Simulation summary

Cs₃TcH₈ (I4̄2m, no. 121) was studied in r2SCAN, where its energy separation between the two highest valence bands equals 2.30 eV.

Within r2SCAN+rVV10, K₂GaSb₂ (Pnma, no. 62) is found to have an energy separation between the two highest valence bands of 0.00 eV.

K₂AgAlAs₂ (Ibam, no. 72) was studied in r2SCAN+rVV10, where its energy separation between the two highest valence bands equals 0.27 eV.

Na₄ScIn₃S₈ (R3̄m, no. 166) was studied in r2SCAN, where its energy separation between the two highest valence bands equals 0.02 eV.

Within r2SCAN, MgCdS₂ (Pmn2₁, no. 31) is found to have an energy separation between the two highest valence bands of 0.02 eV.

Within r2SCAN+rVV10, C₃H₅N₁₃O₂ (C2/c, no. 15) is found to have an energy separation between the two highest valence bands of 0.02 eV.

Within r2SCAN, Mg₃P₂ (R3̄c, no. 167) is found to have an energy separation between the two highest valence bands of 0.42 eV.

Cs2RbF3 (I4/mmm) was studied in r2SCAN, where its energy separation between the two highest valence bands equals 0.00 eV.

MgInAlS₄ (Imma, no. 74) was studied in r2SCAN, where its energy separation between the two highest valence bands equals 0.00 eV.

Within r2SCAN+rVV10, Cs3KAg2H6 (P-3m1) is found to have an energy separation between the two highest valence bands of 0.24 eV.

MgZnO₂ (Pmc2₁, no. 26) was studied in r2SCAN, where its energy separation between the two highest valence bands equals 0.01 eV.

Within r2SCAN, K₃NbO(AsO₄)₂ (Pnma, no. 62) is found to have an energy separation between the two highest valence bands of 0.00 eV.

LiSrLaF₆ (P3, no. 143) was studied in r2SCAN, where its energy separation between the two highest valence bands equals 0.02 eV.

Ag₂PSe₃ (P2₁2₁2₁, no. 19) was studied in r2SCAN, where its energy separation between the two highest valence bands equals 0.00 eV.

Zn₄B₂O₇ (C2, no. 5) was studied in r2SCAN, where its energy separation between the two highest valence bands equals 0.06 eV.

Within r2SCAN, BiSnF5 (Cm) is found to have an energy separation between the two highest valence bands of 1.80 eV.